{"formula": "nickel trialuminide", "sg": "Pmmm", "xc": "r²SCAN", "density of states within about 0.2 eV of the Fermi level [states/eV per atom]": 0.398, "Drude plasma energy (mean over directions) [eV]": 7.826, "resistivity times mean free path, ρλ (mean over directions) [10⁻¹⁶ Ω m²]": 7.606}
{"formula": "BaSrNb2O6", "sg": "Fm-3m", "case": "at 10 GPa", "xc": "TM", "density of states within about 0.2 eV of the Fermi level [states/eV per atom]": 0.232}